Simulation summary

| Formula | Space group | Case | Theory | ¹⁴N quadrupole coupling constant e²qQ/h [MHz] | Voronoi spin population of the atom [electrons] |
|---|---|---|---|---|---|
| wurtzite AlN | P6₃mc | complex of aluminum-site yttrium and a nitrogen interstitial, charge 0, spin 1/2, about Cs symmetry, nucleus: N with 4 Al at 1.88 to 1.91 Å, 2.79 Å from the atom with the most spin, mean of 2 alike | r2SCAN on HSE06 geometries | 0.41 | 0.030 |
| wurtzite GaN | - | complex of gallium-site manganese and nitrogen-site phosphorus, charge +1, spin 3/2, about Cs symmetry, nucleus: N with 1 Mn at 1.89 Å and 3 Ga at 1.98 to 1.99 Å, 1.89 Å from the atom with the most spin | r2SCAN on HSE06 geometries | 0.91 | -0.028 |
| h-BN | - | complex of a nitrogen antisite on the boron site and a boron vacancy defect, at the measured lattice, charge -2, spin 1/2, about C1 symmetry, nucleus: N with 1 N at 1.42 Å and 2 B at 1.46 to 1.52 Å, 1.42 Å from the atom with the most spin | r2SCAN on HSE06 geometries | 5.29 | 0.027 |
| β-Si₃N₄ | - | silicon-site rhodium, charge -2, spin 3/2, about Cs symmetry, nucleus: N with 3 Si at 1.74 to 1.76 Å, 2.95 Å from the atom with the most spin | r2SCAN on HSE06 geometries | -2.22 | 0.046 |